DFT results

We ran HSE06 on monoclinic Cu₂MgO₄Ti [C2/m] and found that its formation enthalpy is -2.10 eV/atom.
When triclinic Co₁₃Ir₂ [P1̄] is calculated with r²SCAN, the highest magnetic moment on any atom is 2.02 Bohr magnetons, the magnetisation μ0M is 1.78 T, the magnitude of the spin polarization at the Fermi level is 60 % and the magnetic energy difference ΔE = E_other − EFM (lowest-energy other order) is 55 meV per magnetic atom.